rhombohedral Zn<sub>7</sub>S<sub>5</sub>Te<sub>2</sub> (R3m) | LDA (remark: doubtful: it includes the strain energy of another functional's geometry) | E<sub>form</sub>: -0.72 eV per atom
tetragonal Au<sub>3</sub>Sc<sub>2</sub>Ca (P4/mmm) | LDA | E<sub>form</sub>: -0.84 eV per atom
rhombohedral Ga<sub>5</sub>PAs<sub>3</sub>Sb (R3m) | HSE06 | E<sub>form</sub>: -0.39 eV per atom
rhombohedral ordered In<sub>0.75</sub>Ga<sub>0.25</sub>Se (R3m) | rVV10 | E<sub>form</sub>: -0.48 eV per atom
rhombohedral SnSrO<sub>3</sub> (R-3c) | LDA (remark: doubtful: it includes the strain energy of another functional's geometry) | E<sub>form</sub>: -2.57 eV per atom
orthorhombic Cu<sub>3</sub>Pd (Pmm2) | rMS-RPBEl (remark: doubtful: it includes the strain energy of another functional's geometry) | E<sub>form</sub>: -0.06 eV per atom
tetragonal Zn<sub>3</sub>RuFe<sub>2</sub> (P4/mmm) | r2SCAN | E<sub>form</sub>: 0.08 eV per atom
rhombohedral RuSrBa<sub>2</sub>O<sub>6</sub> (R-3) | r2SCAN (remark: not the ground state) | E<sub>form</sub>: -2.35 eV per atom
KRhTe2 (R-3m) | LDA (remark: doubtful: it includes the strain energy of another functional's geometry) | E<sub>form</sub>: -0.58 eV per atom
rhombohedral Bi<sub>2</sub>Pb<sub>2</sub>STe<sub>4</sub> (R3m) | LDA (remark: doubtful: it includes the strain energy of another functional's geometry) | E<sub>form</sub>: -0.25 eV per atom
Na2TlPSe4 (I-42m) | HSE06 | E<sub>form</sub>: -0.69 eV per atom
tetragonal Zn<sub>3</sub>MoTi<sub>2</sub> (P4/mmm) | r2SCAN | E<sub>form</sub>: -0.11 eV per atom
tetragonal V<sub>2</sub>HfN (P4/nmm) | MS1 | E<sub>form</sub>: -0.90 eV per atom
monoclinic MoCo<sub>2</sub>VTa<sub>2</sub> (C2/m) | optPBE-vdW | E<sub>form</sub>: -0.14 eV per atom
rhombohedral ZnMg<sub>3</sub>Se<sub>2</sub>Te<sub>2</sub> (R3m) | LDA | E<sub>form</sub>: -0.88 eV per atom
tetragonal Zn<sub>4</sub>RuTi<sub>3</sub> (P4/mmm) | OFR2 (remark: doubtful: it includes the strain energy of another functional's geometry) | E<sub>form</sub>: -0.26 eV per atom